Simulation summary

Task: estimate the LAK on r2SCAN geometries result for an O atom (bonded to 3 In; 3.73 Å from the defect) at interstitial H (charge -1; as a hydroxyl; nearest metals Zn at 2.2 Å, In at 2.3 Å, In at 2.6 Å, In at 2.8 Å and In at 3.4 Å) in amorphous ternary oxide containing indium and zinc in a mole ratio of 5 to 1 (remark: such values missed their lab check; a learned potential made the glass; it may ionize in a larger cell; metals trap two of the electrons, and in HSE06 such forms are almost never as stable as charge +1).
Answer: ¹⁷O C_Q 4.19 MHz

Q: What does r2SCAN-D4//rev-vdW-DF2 give for the sublimation Ga2(C12H27O4Si)2(Me)4(s) → Ga2(C12H27O4Si)2(Me)4(g) (C12H27O4Si has SMILES CC(C)(C)O[Si]([O-])(OC(C)(C)C)OC(C)(C)C) (molecular crystal, space group Pnn2, 2 formula units per primitive cell, hypothetical packing copied from the Al analogue) (remark: the same calculation in rev-vdW-DF2 missed its lab check on differences between like compounds)?
A: The ΔE_sub (static, no vibrations) is 135.3 kJ/mol, the molar enthalpy of sublimation at T = 298 K, taken as the electronic sublimation energy minus 2RT is 130.4 kJ/mol and the change in D4 dispersion energy on sublimation (static, gas minus crystal) is 108.7 kJ/mol.

Task: estimate the DFT-r2SCAN result for Ga_i diffusion in Ti2CN (space group I4_1/amd) (ordered alloy).
Answer: Q_B(Ga, TS) from Bader charge analysis 0.98 e, local magnetic moment on Ga in the transition state 0 μ_B, saddle-point relaxation volume 21.9 Å^3, minimum Ga-N distance at the transition state 1.81 Å, minimum Ga-C distance at the transition state 1.85 Å and minimum Ga-Ti distance at the transition state 2.13 Å

Q: What does r2SCAN with semicore states give for a Ga atom (bonded to 4 O at 1.82 to 1.89 Å) in amorphous InGaZnO_x (In/Ga/Zn molar ratio 2/1/3) (melt-quench model no. 6, without defects) (remark: such values missed their lab check; a learned potential made the glass)?
A: The C_Q(⁷¹Ga) is 15.7 MHz.

Task: estimate the PBEsol on HSE06 geometries result for V_Ga-Te_P in cubic gallium monophosphide (charge +1, spin 3/2, about C3v symmetry, nucleus: Te with 3 Ga at 2.68 Å, part of the defect, 3.52 Å from the atom with the most spin) (remark: the ground state is unsure; not a gapped ground state in this method).
Answer: spin-up minus spin-down electron count in the atom's Voronoi cell 0.174 electrons

Q: What does ωB97M-V//r2SCAN+rVV10 give for the reaction Zr* + 4 F* + 3 CF3COOH(g) → Zr vacancy + ZrF(CF3COO)3(g) + 3 HF(g) at a top Zr atom (originally bonded to 6 F; already out on the surface, 6.4 Å from its lattice site) on fluorine-terminated m-ZrO2(-111) with a F surface density of 18.0 nm⁻² (rebuilt surface structure, A_cell = 1.33 nm²) (remark: r2SCAN+rVV10 missed its lab check on which materials etch; the surface has many rebuilt forms, and lower ones may exist; the surface is metastable, as it has a lower form)?
A: The overall reaction energy, normalized per atom removed is 3.06 eV.

Task: estimate the DLPNO-CCSD(T)/CBS//B3LYP-D4 plus ωB97M-V/SMD solvation with no outer waters result for the aqueous equilibrium [Cu(CN)2(H2O)]⁻ + CN⁻ ⇌ [Cu(CN)3]²⁻ + H2O (ligand, in any protonation state: cyanide) (remark: the same calculation in ωB97M-V/SMD missed its lab check; the method's mean absolute error on like measurements is 9.5 log units).
Answer: log10 of the association constant at 25 °C 6.6

Task: estimate the optB88-vdW//rev-vdW-DF2 result for SiHCl* → SiCl* + H* on the Mo/Si-terminated (110) surface of tetragonal MoSi2 (remark: the same calculation in rev-vdW-DF2 missed its lab check; no saddle was found on the path; the top lies below the separated reactants or products).
Answer: energy of the highest point on the proposed path relative to the adsorbed reactant 0.04 eV

Task: estimate the HSE06 on r2SCAN+rVV10 geometries result for a single NbOI2-type layer of NbOClI placed with Cl at the top and I at the bottom (uniform polarization reversal at fixed lattice) (remark: not checked against measurements; not at this method's own saddle).
Answer: energy barrier for polarization switching 31.03 meV per 8-atom cell

Q: What does RPBE on rescaled rev-vdW-DF2 geometries give for an adsorbed Cl atom on TaSi2(10-12) with Si termination (1.0 × 10¹⁴ Cl atoms/cm², lowest-energy position) (remark: the same calculation in rev-vdW-DF2 missed its lab check on pure metals; a host atom moved far off its site)?
A: The chemisorption energy of Cl relative to HCl(g) − ½ H2(g), negative if exothermic is -0.79 eV.

Task: estimate the r2SCAN ΔSCF on r2SCAN+rVV10 geometries result for a surface Ga atom (bonded to 5 O; 1.7 Å below the adsorbate-free surface's top heavy atom) beside reacted AlCl3 (split into AlCl2 (on Ga and O) and Cl (on Ga)) on bare β-Ga2O3(010) (coverage 0.73 per nm²) (remark: its lab check passed, but had no case like this; the surface is metastable, as it has a lower form; its calibration, in a metal, may not carry over; other products may be lower).
Answer: E_B(Ga 2p3/2) (adsorbate-free surface E_vac = 0, calibrated to one experimental line) 1123.68 eV

Q: What does PBEsol + harmonic transition-state theory on rescaled r2SCAN geometries and vibrations give for I_i diffusion in iridium monosilicide (IrSi) (space group Pnma) (I on the Si site with that atom kicked out in the ground state, along the fastest diffusion direction, [001]) (remark: not checked against measurements; the lowest interstitial has a host atom off its site, which may take a high barrier to reach; the small cell strains the interstitial, raising its energy; the small cell strains the saddle, raising its energy; one saddle of the network is mostly a move of host atoms, with an assumed prefactor; a lower path may have been missed; most of the impurity would be trapped at vacancies, so a measured diffusivity would be lower; reaching this path from the most stable site may cost more)?
A: The log10 of the diffusion coefficient in m²/s at 100 °C is -41.4, the log10 of the diffusion coefficient in m²/s at 400 °C is -26.1, the log10 of the diffusion coefficient in m²/s at 800 °C is -19.0, the activation energy for diffusion from the Arrhenius slope at 400 °C is 2.54 eV and the log₁₀ of the diffusivity prefactor in m²/s at 400 °C is -7.1.